DFT results

| compound | space group | case | theory | remark | result |
|---|---|---|---|---|---|
| tungsten carbide | P-6m2, hexagonal | suspended (0001)-oriented film, 1.28 nm in thickness,, 9 atomic layers, W-terminated on both sides, ordered O adlayer of 6.8 atoms/nm² on the top surface, T = 300 K, transport along [1-100] | PBEsol on rescaled r2SCAN geometries | not checked against measurements | ballistic conductance per unit width at E − EF = -0.2 eV 6.18 G₀/nm; ballistic conductance per unit width at E − EF = -0.1 eV 6.21 G₀/nm; ballistic conductance per unit width at E − EF = +0.1 eV 5.74 G₀/nm; ballistic conductance per unit width at E − EF = +0.2 eV 5.89 G₀/nm |
| amorphous InGaZnO4 | - | O atom (bonded to 1 In, 1 Ga and 2 Zn; 2.78 Å from the defect) at an O vacancy with one H 2.7 Å away (charge -1; as H on metal; the missing O was bonded to 1 In and 3 Zn; the metals nearest to the vacant site are In at 1.4 Å, Zn at 2.2 Å, Zn at 2.4 Å, Zn at 3.0 Å and In at 3.2 Å) | LAK on r2SCAN geometries | such values missed their lab check; a learned potential made the glass; metals trap two of the electrons, and in HSE06 such forms are almost never as stable as charge +1; includes a lasting rearrangement of the glass | C_Q (e²qQ/h) of ¹⁷O 3.44 MHz |
| beta-silicon nitride | - | substitutional Hg on the Si site (Hg(Si)), Q = -1, S = 1/2, point group ~Cs | r2SCAN on HSE06 geometries | - | total mercury spin population 0.15 electrons; total nitrogen spin population 0.83 electrons; total silicon spin population 0.02 electrons |
| β-ZrF4(100) with one added ZrF4 unit | - | reaction ZrBr* + 3 F* → ZrF3Br(g) at the added Zr atom (originally bonded to 6 F), 1.54 nm² cell | ωB97M-V//r2SCAN+rVV10 | not checked against measurements | etch product desorption energy 1.95 eV |